Computed values

stannite-type GaZn2CuSe4 (carriers: electrons) was studied in PBEsol, with HSE06's band energies, where its electron mobility along the highest-mobility axis (full matrix elements) equals 1300 cm2/V·s, its basal-plane electron mobility (tetragonal, trigonal or hexagonal crystal) equals 1300 cm2/V·s, its mobility of electrons parallel to the crystallographic c axis equals 1200 cm2/V·s, its weighted electron mobility μ(m*_DOS/me)^(3/2) equals 59 cm2/V·s, its momentum relaxation time τm of electrons equals 100 fs and its thermopower magnitude at an electron density of 10¹⁸ cm⁻³ from the same model equals 210 uV/K.
chalcopyrite CuBS2 (carriers: electrons) was studied in PBEsol, with HSE06's band energies, where its electron mobility along the highest-mobility axis (full matrix elements) equals 940 cm2/V·s, its basal-plane electron mobility (tetragonal, trigonal or hexagonal crystal) equals 940 cm2/V·s, its μe ∥ c in a uniaxial crystal equals 530 cm2/V·s, its weighted electron mobility μ(m*_DOS/me)^(3/2) equals 230 cm2/V·s, its momentum relaxation time τm of electrons equals 200 fs and its thermopower magnitude at an electron density of 10¹⁸ cm⁻³ from the same model equals 340 uV/K.